Tm3Cu4Ge4 (121) surface in Immm / PET-MAD / MLIP transition-state energy for H2 dissociation on MLIP-relaxed structures 0.16 eV / ΔE_ads of undissociated H2 (relaxed and computed with an ML potential) -0.18 eV / MLIP energy of adjacent coadsorbed H2 fragments (MLIP-relaxed structures) -0.32 eV
Nb2In2C (0001) surface in R-3m / PET-MAD / MLIP transition-state energy for H2 dissociation on MLIP-relaxed structures 0.86 eV / MLIP energy of adjacent coadsorbed H2 fragments (MLIP-relaxed structures) 0.36 eV
MoAlB MAB phase (010) surface / PET-MAD / MLIP transition-state energy for H2 dissociation on MLIP-relaxed structures 0.27 eV / MLIP energy of adjacent coadsorbed H2 fragments (MLIP-relaxed structures) -0.79 eV